Calculated properties

Crystal; Symmetry; Case; Functional; Remark; Relative energy vs. the C2/m ordering with 67% heteroatomic pairs [meV per atom]
Zr2SnPtS8; C2/m; C2/m order with 33% unlike pairs; PET-OMat-S (machine-learned potential); -; -25.90
Li3SbNi2O6; C2/m, no. 12; C2/m configuration, 56% heteroatomic pairs; HSEsol; doubtful: it includes the strain energy of another functional's geometry; 47.00
Zr2TiSnS8; C2/c, no. 15; -; PBE; -; -2.579